Computed values

r²SCAN run on Ta4ZrRh [P4/mmm] finished: formation energy from the elements = -0.10 eV/atom
MACE-MPA-0 (machine-learned potential) run on Sr2TiPbO6 [C2/m] (remark: without LO-TO splitting) finished: highest optical phonon frequency at Γ = 696 cm⁻¹